At the DFT-PBE level, a Sn dopant on an Al site (site 1 of 3) in GaAl3O6 in No. 146 (site fraction 1/12) (remark: doubtful: it includes the strain energy of another functional's geometry) shows a substitution energy of 7.01 eV.
According to DFT-PBEsol, the (100) Na2LiTe3 surface in No. 63 (14.1 Å thick film) has a N(E) within ~0.2 eV of E_F of 0.363 states/eV per atom.
At the DFT-HSE06 level, an atomically thin sheet of SiGe3H (outermost H replaced by Cl) shows a calculated energy band gap of 0.97 eV.
At the DFT-PBE level, CaHfO2Te in No. 107 shows a formation enthalpy of -2.59 eV atom⁻¹.
At the HSE06@PBE level, an atomically thin sheet of WMoS4 in No. 8 (1-layer-thick film) shows an E_vac − E_VBM of 5.99 eV.
At the DFT-PBEsol level, the (100) NiCu5 surface in No. 12 (18.4 Å thick film) shows a specific surface energy of 1.72 J m-2.
At the LAK level, the neutral Ca vacancy in CaCl2 in No. 225 (24-atom host supercell) (remark: doubtful: the moment doesn't fit the electron count, so bands are partly filled on this k-mesh) shows a total spin moment per cell of 1.512 Bohr magnetons and a highest spin moment of any atom of 0.109 Bohr magnetons.
At the DFT (LDA) level, the (100) YNi2B2C surface in No. 139 (5.3 Å thick film) shows a workfunction of 4.32 eV.
According to DFT-r2SCAN, the (100) FeB-type HfSi surface (6.8 Å thick film) (remark: doubtful: it includes the strain energy of another functional's geometry) has a specific surface energy of 2.59 J m-2.
According to WC, a Zr dopant on a Hf site in HfTaNbC3 in No. 164 (site fraction 1/6) has a N(E) within ~0.4 eV of E_F of 0.277 states/eV per atom.
At the PET-OMat-S+D3(BJ) (machine-learned potential) level, a Hf dopant on a Zr site (6-fold site) in eta-Zr4Ru2N (site fraction 1/16) shows a substitution energy of -0.23 eV.
At the r2SCAN+D3(BJ) level, a sheet of CdI2-type MgI2 in P-3m1 (4 layers) shows a mean NN distance of 2.918 Å, an out-of-plane distance between the outermost atoms of 23.94 Å and a mean interlayer d-spacing of 6.869 Å.
According to DFT-PBEsol, the neutral N self-interstitial in YScIn2N4 in No. 47 (32-atom host supercell) has a maximum displacement of a host atom from its unrelaxed position of 0.637 Å.
According to DFT-PBE, TiHfCN in No. 123 has a formation enthalpy of -1.33 eV atom⁻¹.
At the DFT-r2SCAN level, a neutral Pd vacancy (11-fold site) in Pd6GeSi2 in P31m (27-atom cell) shows a mean radial displacement of the defect's first coordination shell (positive outward) of 0.006 Å and a maximum displacement of a host atom from its unrelaxed position of 0.164 Å.
According to PET-OMat-S (machine-learned potential), the (11-20) GeSi3 surface in No. 156 (7.7-Å-thick slab passivated with hydrogen) has a surface formation energy with respect to the bulk and H2 molecules of 0.121 J m-2.